Calculated properties

rVV10 gives Kr in Fm-3m (at 4 GPa) an atomic volume of 31.9 Å³/atom.
BEEF-vdW gives InSb5Te9 in P3m1 a formation enthalpy of -0.14 eV per atom.
HSE06 hybrid DFT predicts that YHgPb in No. 186 has a bulk modulus of 56 GPa.
r²SCAN+rVV10 predicts that MnCrF6 in No. 148 has an electronic density of states near the Fermi level (within about 0.2 eV) of 0.680 states/eV per atom, a spin polarization around the Fermi energy of 100 % and a largest local magnetic moment (spin contribution) of 3.642 μ_B.
DFT (PBEsol) predicts that CsSrCaO6Br in R3 (remark: doubtful) has a hole effective mass mh* harmonically averaged over directions of 3.563 mₑ.
DFT (PBEsol) gives Tl4MnSnF12 in R-3m (at 2 GPa) a total magnetic moment per atom of 0.17 μ_B/atom.
r²SCAN+rVV10 gives Ta2W2Ir in No. 139 an electronic density of states near the Fermi level (within about 0.2 eV) of 0.699 states/eV per atom.
PET-OMat-S (machine-learned potential) predicts that CaAuHg3 in I4mm has an arithmetic mean of the Voigt and Reuss shear moduli of 9.75 GPa, an E_VRH of 27.05 GPa, a single-crystal elastic constant C11 of 45.45 GPa, a single-crystal elastic constant C12 of 37.59 GPa, a single-crystal elastic constant C13 of 33.53 GPa and a single-crystal elastic constant C33 of 62.32 GPa.
HSE06 hybrid DFT predicts that NaMnPO5 in No. 2 (sheared by +1.5% between the [001] and [010] axes) has a calculated bandgap of 2.41 eV.
PET-OMat-S (machine-learned potential) gives SrLiP in P63/mmc a formation enthalpy of -0.99 eV per atom.
DFT (PBEsol) predicts that Pd7Al in No. 139 has a formation enthalpy of -0.34 eV per atom.
optB86b-vdW gives AgTi7 in No. 225 (remark: doubtful: it includes the strain energy of another functional's geometry) a formation enthalpy of 0.09 eV per atom.